Computed values

Within transition-state theory on rev-vdW-DF2//r²SCAN+rVV10, the reaction Ru(EtCp)2 → C14H17Ru* + H* (by C-H scission; Ru(EtCp)2 = bis(ethylcyclopentadienyl)ruthenium) at a full inhibitor layer of 1,2-ethanedithiol (bound by ethanedithiol → C2H5S2* + ½ H2; 6.1 per nm²) on clean (111) surface of copper (1.48 nm² periodic slab, gas held at 10 Pa) (remark: not checked against measurements; a surface atom is drawn up, over an unknown barrier; from a constrained structure, not a true saddle; the final products' energy is unknown; with estimated vibrations) is found to have a log10 of the net turnover frequency in s⁻¹ at 150 °C, neglecting competing reactions of -24.9, a log10 of the net turnover frequency in s⁻¹ at 250 °C, neglecting competing reactions of -20.3 and a log10 of the net turnover frequency in s⁻¹ at 350 °C, neglecting competing reactions of -17.1.